Relaxed structures from a DFT study of these cases:
- bulk wurtzite Zn0.67Mg0.33O; ordered alloy with zigzag chains of the rarer cation, stress-free
- bulk CsCl-type IrAl; stress-free
- a shorted capacitor of wurtzite Zn0.67Mg0.33O (0001) between Al-ended IrAl(001) electrodes; 8 cation planes thick, ordered alloy with zigzag chains of the rarer cation, CsCl-type IrAl strained to fit the film, single domain

They can include metastable forms, forms that only their symmetry keeps from distorting, and reference structures, such as a clean host or a free molecule. Many lattices were held, and may come from another functional. Learned potentials proposed many of the starting structures, and made any amorphous part.

A periodic stack of film and electrode (40 Al, 30 Ir, 24 Mg, 72 O and 48 Zn atoms), relaxed in r2SCAN+rVV10 with its third lattice vector free:
214
Lattice="5.6074 0 0 -2.8037 14.5735 0 -0.9042 7.2377 32.8016" pbc="T T T"
Zn 2.924 10.8 0.025
Mg 2.82 13.881 0.031
Zn 0 7.078 0.062
O 2.828 1.618 1.832
O 0.003 3.253 1.797
O 2.852 4.868 1.859
O 0.047 6.597 1.937
O 2.865 8.073 1.867
O 0.082 9.83 1.892
O 2.847 11.238 1.921
O 0.027 13.011 1.853
O 2.838 14.437 1.911
Zn 4.719 1.566 2.434
Zn 1.886 3.242 2.463
Mg -0.877 4.915 2.477
Mg -0.91 14.606 2.532
Zn 1.923 6.47 2.563
Zn -0.897 8.228 2.576
Mg 1.909 9.644 2.597
Zn -0.902 11.405 2.593
Zn 1.859 12.852 2.601
O 4.717 1.611 4.41
O 1.902 3.254 4.432
O 4.701 4.881 4.44
O 1.911 6.485 4.518
O -0.905 8.142 4.529
O 1.885 9.7 4.541
O -0.901 11.334 4.539
O 1.899 12.93 4.538
O -0.908 14.577 4.484
Zn 2.849 1.638 5.074
Zn 0.025 3.244 5.062
Mg 2.84 4.854 5.094
Zn 0.023 6.494 5.12
Mg 2.828 14.582 5.092
Zn 2.84 8.095 5.193
Mg 0.033 9.727 5.201
Zn 2.838 11.313 5.189
Zn 0.021 12.965 5.162
O 2.851 1.618 7.045
O 0.039 3.247 7.037
O 2.853 14.577 7.047
O 2.867 4.855 7.056
O 0.039 6.483 7.096
O 0.071 9.717 7.15
O 0.038 12.951 7.12
O 2.859 8.116 7.161
O 2.852 11.316 7.156
Zn 1.909 3.238 7.67
Mg 4.726 4.854 7.694
Zn 1.92 6.463 7.697
Zn 1.921 12.971 7.715
Mg -0.894 14.584 7.672
Zn 1.919 16.195 7.682
Zn -0.868 8.102 7.779
Mg 1.917 9.716 7.81
Zn -0.878 11.328 7.777
O 1.92 3.24 9.643
O -0.912 14.569 9.626
O 4.716 4.852 9.652
O 1.929 6.456 9.673
O -0.869 11.311 9.75
O 1.923 12.975 9.684
O 1.931 16.177 9.656
O -0.858 8.118 9.762
O 1.886 9.717 9.777
Zn 0.044 16.173 10.238
Zn 0.05 3.231 10.274
Mg 2.858 4.839 10.278
Zn 0.062 6.45 10.291
Zn 2.85 8.075 10.294
Zn 2.851 11.364 10.309
Zn 0.044 12.981 10.284
Mg 2.862 14.576 10.321
Mg 0.041 9.725 10.457
O 0.068 3.236 12.248
O 2.898 4.852 12.235
O 0.072 13.004 12.247
O 0.067 16.156 12.198
O 0.076 6.433 12.271
O 2.866 8.08 12.269
O 2.874 11.354 12.277
O 2.924 14.541 12.28
O 0.083 9.745 12.491
Zn 1.969 3.206 12.812
Zn 1.932 16.16 12.812
Mg 4.739 4.829 12.9
Zn 1.949 6.447 12.887
Zn -0.884 8.016 12.858
Mg 2.036 9.723 12.9
Zn -0.901 11.484 12.933
Zn 1.914 12.961 12.925
Mg -0.829 14.59 12.962
O -0.885 8.083 14.846
O 1.902 16.113 14.759
O -0.817 17.763 14.763
O 4.712 4.84 14.88
O 1.946 6.458 14.856
O 1.958 9.698 14.878
O -0.934 11.41 14.92
O 1.815 12.901 14.871
O -0.882 14.556 14.932
Mg 0.038 9.761 14.954
Zn -2.711 17.719 15.268
Mg 2.813 14.495 15.424
Mg 2.822 4.815 15.463
Zn 0.072 6.486 15.451
Zn 2.871 8.073 15.534
Zn 2.816 11.367 15.6
Zn 0.09 16.154 15.632
Zn 0.017 12.956 15.829
O -2.591 17.667 17.222
O 0.09 6.423 17.404
O 2.659 14.498 17.368
O 2.832 4.777 17.469
O 2.948 8.046 17.486
O 2.665 11.399 17.533
Zn 1.674 16.201 17.63
Mg 4.816 4.678 17.742
Zn -0.692 17.445 17.669
Zn 1.446 12.967 18.105
Zn 1.926 6.439 18.163
Mg -1.181 14.562 18.187
Mg 2.298 9.678 18.374
Zn -0.972 7.603 18.559
Zn -1.273 11.852 18.701
O -0.925 16.166 19.376
O 4.901 4.674 19.649
O 1.889 16.314 19.563
Al 0.488 16.221 20.613
Al -2.281 16.288 20.638
Al 0.649 7.644 20.766
Al 0.695 10.472 20.816
Al -2.103 13.27 20.845
Al 0.732 13.287 20.799
Al 3.616 4.633 20.886
Al 0.574 4.663 20.886
Al 3.574 7.626 20.869
Al 3.558 10.475 20.903
Ir 2.096 6.115 22.203
Ir -0.719 17.744 22.205
Ir -0.701 14.814 22.328
Ir 2.114 9 22.427
Ir 2.105 14.811 22.387
Ir -0.698 6.135 22.512
Ir -0.676 9.028 22.51
Ir -0.677 11.912 22.51
Ir 2.112 11.883 22.464
Ir 2.095 17.723 22.507
Al 0.738 7.523 24.03
Al 3.474 7.526 24.025
Al -2.109 13.408 24
Al 0.705 13.416 24.005
Al -2.081 16.28 23.966
Al 0.668 16.28 23.961
Al -2.08 19.198 23.975
Al 0.658 19.205 23.965
Al 0.72 10.46 24.066
Al 3.503 10.459 24.055
Ir -0.705 6.066 25.631
Ir 2.101 6.067 25.644
Ir -0.702 8.995 25.637
Ir -0.704 11.941 25.641
Ir 2.103 11.93 25.641
Ir 2.1 14.846 25.631
Ir -0.704 14.855 25.626
Ir 2.097 17.742 25.622
Ir -0.705 17.753 25.6
Ir 2.104 8.985 25.652
Al 0.695 7.521 27.191
Al 3.5 7.518 27.197
Al 0.695 10.465 27.178
Al 3.5 10.464 27.188
Al -2.11 13.397 27.192
Al 0.702 13.396 27.187
Al -2.098 16.313 27.187
Al 0.697 16.311 27.188
Al -2.102 19.186 27.193
Al 0.701 19.183 27.198
Ir -0.708 9.001 28.793
Ir 2.086 9.005 28.818
Ir -0.707 11.921 28.802
Ir 2.089 11.919 28.827
Ir -0.698 14.838 28.827
Ir 2.105 14.848 28.831
Ir -3.508 20.653 28.84
Ir -0.687 17.744 28.883
Ir 2.12 17.75 28.859
Ir -0.711 20.649 28.852
Al 0.674 7.534 30.296
Al 3.476 7.589 30.284
Al 0.679 10.458 30.303
Al 3.508 10.451 30.313
Al 3.48 13.333 30.296
Al 0.672 13.413 30.281
Al -2.072 16.225 30.326
Al 0.736 16.324 30.319
Al -2.095 19.171 30.324
Al 0.714 19.256 30.328
O 0.676 7.399 32.073
O 3.303 7.585 32.05
O 0.796 10.478 32.098
O 3.279 13.279 32.059
O 0.691 13.574 32.064
O -1.931 16.028 32.114
O 0.873 16.564 32.103
O -2.004 18.973 32.117
O 0.765 19.433 32.127
Zn 1.993 8.96 32.676
Zn -1.177 10.41 32.666
Mg 1.853 12.061 32.713
Zn 2.02 14.99 32.733
Zn -0.813 20.578 32.711
Mg -0.763 17.487 32.771
